Calculated properties

r2SCAN meta-GGA gives an O atom (bonded to 2 In and 2 Ga; 2.84 Å from the defect) at an O vacancy holding one H (charge -1; as H on metal; the missing O was bonded to 3 In; nearest metals In at 1.9 Å, In at 1.9 Å, In at 2.0 Å, Zn at 2.9 Å and Ga at 3.5 Å) in a-InGaZnO4 model prepared by cooling at 3 K/ps (remark: such values missed their lab check; a learned potential made the glass; metals trap two of the electrons, and in HSE06 such forms are almost never as stable as charge +1; includes a lasting rearrangement of the glass) a quadrupole coupling C_Q of ¹⁷O of -3.80 MHz and a field-gradient asymmetry η of 0.32.